DFT results

Formula	Symmetry	System	Functional	Remark	Result
TaSn2S4Se2	P-3m1	-	r2SCAN+D3(BJ)	-	lattice constant a 3.618 Å; lattice constant c 18.12 Å
tetragonal Nb$_{3}$B$_{2}$	P4/mbm	$\mathrm{Mo_{Nb}}$ center (6-fold site), on 1 of 18 sublattice sites	HSE	-	substitution energy 0.44 eV
monoclinic Ga$_{2}$Al$_{2}$As$_{3}$Sb	Cm	-	OFR2	-	calculated widest gap near the Fermi level 0.251 eV; calculated gap between filled and empty levels 0.251 eV
rhombohedral CoCu$_{5}$Al(11-20)	R3m	5.1 Å thick	r²SCAN	-	mean distance to the nearest neighbour 2.424 Å; distance between the film's outermost nuclei 4.251 Å; shortest distance between two atoms 2.297 Å
orthorhombic LaCo$_{2}$Zn$_{5}$	Immm	neutral $\mathrm{Zn_{i}}$ center, 32-site supercell, all Δμ = 0 relative to the elemental phases	LDA	doubtful: it includes the strain energy of another functional's geometry	formation energy 0.74 eV
HfZr2Ti5N4	Pmm2	Nb substituting for Ti (site 4 of 4), 1 in 15	PET-OMAD-S (machine-learned potential)	-	substitution energy 0.57 eV
orthorhombic TiSiO$_{4}$ (titanium orthosilicate)	Cmmm	(010) surface, 9.4 Å thick	GLLB-SC	-	calculated smallest direct gap 2.414 eV
orthorhombic Fe$_{7}$CoB$_{4}$	Amm2	$\mathrm{Cr_{Fe}}$ center (site 2 of 5), on 1 of 21 sublattice sites	HSE	-	substitution energy 0.84 eV
L12 VPt$_{3}$	-	$\mathrm{Ag_{Pt}}$ center, on 1 of 24 sublattice sites	GGA-PBEsol	-	substitution energy 1.14 eV
orthorhombic SrCd$_{6}$Zn$_{2}$Ag$_{2}$	Amm2	-	GGA-PBEsol	-	density of states within about 0.4 eV of the Fermi level 0.383 states/eV per atom; shear modulus (Hill average) 17.88 GPa; Young's modulus (Hill average) 49.04 GPa; highest zone-centre vibration of the computed cell 162.2 cm⁻¹; Poisson's ratio (Hill average) 0.371; longitudinal speed of sound in a polycrystal 3.311 km/s
tetragonal Sr$_{2}$Ag$_{4}$In$_{3}$Al	P-4m2	neutral $\mathrm{Vac_{In}}$ center (4-fold site), 30-atom supercell	GGA-PBEsol	-	density of states within about 0.4 eV of the Fermi level 0.515 states/eV per atom
tetragonal MgHgTe$_{2}$(110)	I-42d	9.1 Å thick	GGA-PBEsol	-	surface energy 0.26 J/m²
rhombohedral SrCa$_{2}$In$_{4}$O$_{9}$	R32	-	r²SCAN	-	formation energy -2.29 eV per atom
monoclinic K$_{2}$CaSn$_{2}$S$_{4}$	C2/m	-	r²SCAN	-	formation energy -1.27 eV per atom
hexagonal Sc$_{6}$PtTe$_{2}$(10-10)	P-62m	6.7 Å thick	GGA-PBEsol	-	work function 3.38 eV
Ga6PAs5	P-4m2	neutral P-on-As antisite (site 2 of 3), 24-atom cell	r²SCAN	-	mean outward shift of the defect site's first shell of neighbours -0.061 Å; largest shift of a host atom 0.062 Å
hexagonal Zr$_{2}$TiNbN$_{4}$	P-6m2	neutral $\mathrm{Zr_{Nb}}$ center, 72-atom supercell	optB88-vdW	-	density of states within about 0.4 eV of the Fermi level 0.379 states/eV per atom
orthorhombic Cu$_{2}$ZnSnS$_{4}$ (copper zinc tin sulfide)	Pmn2$_{1}$	$\mathrm{Bi_{S}}$ center (site 3 of 3), on 1 of 16 sublattice sites	HSE	-	calculated widest gap near the Fermi level 0.773 eV; calculated gap between filled and empty levels 0.773 eV; net spin moment of the cell 1 μB; largest spin moment on one atom 0.237 μB
tetragonal RhPt$_{2}$Zn$_{4}$	I4/mmm	neutral $\mathrm{N_{i}}$ center, 28-site supercell, all Δμ = 0 relative to the elemental phases	HSE	doubtful: it includes the strain energy of another functional's geometry	formation energy 3.05 eV
trigonal Hf$_{2}$ZrSiC$_{4}$(11-20)	P3m1	8.7 Å thick	HSE12s	-	calculated band gap 1.43 eV
chalcopyrite AGS	-	$\mathrm{Zr_{Ga}}$ center, with 10% zirconium	r²SCAN	-	net spin moment of the cell 0.926 μB; largest spin moment on one atom 0.462 μB
BaSrSn3O8	Cm	-	r²SCAN	-	volume 15.6 Å³ per atom
TaSn2	I4/mcm	(101) surface, 6.5 Å film	r²SCAN	doubtful: the cells may differ in a second way, such as a distortion that only some of them made, so their differences needn't come from the stated change	mean distance to the nearest neighbour 2.809 Å; distance between the film's outermost nuclei 5.093 Å; shortest distance between two atoms 2.787 Å
La3NiSn	P63/mmc	(10-10) surface, 6.4 Å film	r²SCAN	-	work function 3.09 eV
orthorhombic La$_{2}$AgZn$_{4}$Ge$_{3}$	C222	$\mathrm{Sn_{Ge}}$ center (4-fold site), on 1 of 9 sublattice sites	MACE-MPA-0 (machine-learned potential)	-	substitution energy -0.04 eV
monoclinic Cs$_{2}$SrZn$_{2}$S$_{4}$(110)	C2/m	11.8 Å thick	GGA-PBEsol	-	calculated smallest direct gap 2.474 eV
Ti$_{4}$RhAg	-	thin film exposing the (110) face, approximately 8 Å thick	r²SCAN	doubtful: the cells may be in different spin or electronic states, so their differences needn't come from the stated change	work function 4.07 eV
orthorhombic Zr$_{2}$Rh$_{3}$Ni$_{3}$	Pmmm	-	BEEF-vdW	-	net magnetic moment 0.15 μB per atom
baddeleyite-type hafnium dioxide	-	$\mathrm{Mg_{Hf}}$ center, with 25% magnesium	r²SCAN	-	net spin moment of the cell 2 μB; largest spin moment on one atom 0.699 μB
cubic HfAuCuZn(110)	F-43m	8.9 Å thick	PET-OMat-S (machine-learned potential)	-	surface energy 1.39 J/m²
tetragonal Au$_{4}$Cu$_{5}$	I4/mmm	$\mathrm{Pt_{Cu}}$ center (next to 6 Au and 6 Cu), on 1 of 15 sublattice sites	LDA	-	density of states within about 0.4 eV of the Fermi level 0.284 states/eV per atom
HfAsP	P4/nmm	-	r2SCAN+SOC	doubtful: it includes the strain energy of another functional's geometry	formation energy -0.91 eV per atom